Computed values

1. TaNbAsP [Cm]: PET-OMAD-S (machine-learned potential) formation energy per atom -0.87 eV per atom
2. In₄SSe₃, atomically thin sheet: PBE0@PBE (remark: doubtful) IP 6.79 eV
3. SnCd2Se2Te [P3m1], As substituting for Se (next to 3 Cd and 3 Sn), 1 in 8: DFT (PBEsol) energy of substitution 0.91 eV
4. TiMo5 [P2/m]: WC mean density of states in a window of roughly ±0.2 eV centred on EF 0.622 states/eV per atom
5. Nb6C2N [P312]: DFT (PBE) mean atomic volume 14.1 A^3/atom
6. wurtzite HgTe, (10-10) facet, 16.0 Å thick: PBEsol+D3 CBM depth below vacuum 4.25 eV; vs observed: HgTe (F-43m): electron affinity = 5.5 eV
7. FeB-type TiSi [Pnma]: rev-vdW-DF2 mean density of states in a window of roughly ±0.2 eV centred on EF 0.317 states/eV per atom
8. B2 RuSc [Pm-3m, cubic], (1 1 0) facet, 9.1 Å thick: DFT (PBE) WF 3.99 eV
9. AlAs₂Ga [F-43m, cubic]: DFT (PBEsol) cell parameter a 11.34 angstrom
10. GeMgO₆SnZn [R3, rhombohedral]: DFT (PBEsol) mean atomic volume 10.7 A^3/atom
11. IrO₄Ti [Cmmm, orthorhombic], neutral oxygen monovacancy (next to 1 Ir and 2 Ti), 24-atom supercell: DFT-LDA mean radial shift ⟨Δr⟩ of the defect's first neighbours (negative if inward) -0.051 angstrom, maximum host-atom displacement Δr_max 0.485 angstrom
12. 1T-HfS2 [P-3m1], sheet, 1 layer: DFT (PBE) calculated smallest valence-to-conduction band gap at the same k-point 2.093 eV